Simulation summary

monoclinic In5Ga2P5As2 (Cm), zinc incorporated on the gallium sublattice (ZnGa) (next to 4 P), on 1 of 6 sublattice sites
functional: r2SCAN
a-axis lattice constant: 7.138 angstrom
b: 4.119 angstrom
c-axis lattice parameter: 23.78 angstrom
average distance from the impurity site to the 4 nearest atoms: 2.456 angstrom
relative variation of the volume per atom: -0.197 %

orthorhombic Fe3Co2Pd4Ni3 (Pmm2)
functional: r2SCAN
a-axis lattice constant: 3.705 angstrom
b: 3.719 angstrom
c-axis lattice parameter: 10.94 angstrom

Ti2ZrMoTe8, sheet
functional: r2SCAN
a-axis lattice constant: 6.644 angstrom
b: 7.641 angstrom
vertical distance between the top and bottom atoms: 3.509 angstrom

TiPd2 (I4/mmm), As substituting for Pd, 1 in 18
functional: r2SCAN
a-axis lattice constant: 3.278 angstrom
c-axis lattice parameter: 8.512 angstrom
average distance from the impurity site to the 14 nearest atoms: 2.913 angstrom
relative variation of the volume per atom: 0.100 %